At the r2SCAN meta-GGA level, HfPtTi2S8 (No. 156) (remark: doubtful: it includes the strain energy of another functional's geometry) shows a formation energy per atom of -1.32 eV per atom.
According to SevenNet-l3i5 (machine-learned potential), ScMnPt2 (No. 139) has a formation energy per atom of -0.87 eV per atom.
At the TPSS level, NiCu6Zn (No. 123) (remark: doubtful: it includes the strain energy of another functional's geometry) shows a formation energy per atom of -0.03 eV per atom.
At the DFT (PBEsol) level, HfTaAu (P4/nmm) shows a formation energy per atom of -0.35 eV per atom.